With transition-state theory on PBEsol with r²SCAN+rVV10's prefactor, we obtain for a single Co adatom on bare α-quartz SiO2(0001), closed by siloxane bridges (remark: the same calculation in r2SCAN+rVV10 missed its lab check on barriers) a rate constant k_hop(25 °C) per path, easiest direction of 8.2e+10 s⁻¹.

Calculations on the nearest metal to an H on metal at an O vacancy holding two H (charge 0) in amorphous ternary oxide containing indium and zinc in a mole ratio of 1 to 2 with LAK on r²SCAN geometries (remark: such values missed their lab check; a learned potential made the glass) yield a mean abs(C_Q) of ⁶⁷Zn for 4 sites with Zn as that atom of 19.3 MHz, a min abs(C_Q) of ⁶⁷Zn over 4 sites where the atom is Zn of 14.5 MHz, a ⁶⁷Zn NMR quadrupolar coupling magnitude abs(C_Q), highest of 4 Zn sites of 23.3 MHz and a variability (1 SD) in the magnitude of the ⁶⁷Zn QCC (C_Q) across 4 Zn-occupied sites of 4.4 MHz.

Calculations on substitutional N on the O site in rutile SnO2 [No. 136] (q = -1, without phonon-carrier scattering, orientational average) with r²SCAN + T-matrix and Boltzmann transport (remark: this method missed its lab check on dopants that give free carriers; the defect's scattering is probably a little low) yield a lattice heat conductivity for 1 × 10¹⁷ defects per cubic centimetre at 300 K of 47.1 W m⁻¹ K⁻¹, a phononic thermal conductivity at 300 K with 1 × 10¹⁸ defects per cubic centimeter of 47.1 W m⁻¹ K⁻¹, a phonon thermal conductivity at 300 K and a defect density of 1 × 10¹⁹ cm⁻³ of 46.8 W m⁻¹ K⁻¹, a κL at 300 K with 1 × 10²⁰ defects/cm³ of 44.6 W m⁻¹ K⁻¹ and a phonon thermal conductivity at 300 K and a defect density of 1 × 10²¹ cm⁻³ of 33.5 W m⁻¹ K⁻¹.

With PBE0-D3(BJ)//ωB97X-D3(BJ), we obtain for the gas-phase dissociative ionization e⁻ + HfH2Cl → HfH2⁺ + Cl + 2 e⁻ (remark: not checked against measurements) a thermochemical threshold Eth(0 K) of 12.46 eV.